Simulation summary

a tetragonal SnO (001)/triclinic HfZrO4 (001) [baddeleyite (001)] junction was studied in r2SCAN+rVV10, where its work of separation W_sep equals 0.83 J m⁻², its smallest cross-interface atomic separation equals 2.94 Å and its interface dipole equals -0.78 eV.